DFT results

OH⁻/N(CH<sub>3</sub>)<sub>4</sub>⁺ etching of the Ge-H bond of the GeH<sub>2</sub>(SiH<sub>3</sub>)-H cluster (model for SiGe) in water, direct mechanism with no adduct intermediate, 3 additional explicit waters, preformed etchant complex at 1 mol/L / r2SCAN-D4/SMD//B3LYP-D4 (remark: this method missed its lab check) / free energy of the pre-reaction complex with respect to the isolated reactants at 25 °C: 25.6 kJ mol⁻¹ / G<sub>rel</sub> of the intermediate after bond scission and attachment of a new group to the center (25 °C, reference: separated reactants): 103.9 kJ mol⁻¹ / ΔG<sub>PC</sub> relative to isolated reactants (T = 25 °C): 11.2 kJ mol⁻¹
one Ne atom on free-standing monolayer 1H-MoSe2 with one Se vacancy in the upper face / RPBE-D3(0) on r2SCAN+rVV10 geometries (remark: r2SCAN+rVV10 missed its lab check on the few such cases measured; new bonds form within the sheet) / energy of the local minimum inside the opening referenced to the gas-phase species: 2.56 eV
reaction Rh(hfac)(CO)2* → Rh(hfac)(CO)* + CO* on Rh(211) precovered with 1.1 hfac per nm², 1.78 nm² cell, hfac: hexafluoroacetylacetonate / RPBE//rev-vdW-DF2 / TS energy vs. gas-phase reactant: 0.76 eV
amorphous oxide of In and Ga in the atomic ratio 1:5, Ga atom (neighbours O at 1.84, 1.84, 1.85 and 1.87 Å; nearest metal Ga at 3.06 Å; 4.77 Å from the defect) at an O vacancy with one H 3.1 Å away (charge 0; as a hydroxyl; the missing O was bonded to 1 In and 2 Ga; the metals nearest to the vacant site are Ga at 1.5 Å, Ga at 1.5 Å, Ga at 3.0 Å, In at 3.0 Å and In at 3.4 Å) / LAK on r2SCAN geometries (remark: not checked against measurements; a learned potential made the glass; the isotropic part lacks core polarization; this form is never the stable one in HSE06) / ⁶⁹Ga isotropic hyperfine coupling constant: 133 MHz / smallest-magnitude principal value of the ⁶⁹Ga hyperfine tensor: 130 MHz / ⁶⁹Ga HFC tensor principal value of intermediate magnitude: 131 MHz / ⁶⁹Ga hyperfine principal value (largest in magnitude): 139 MHz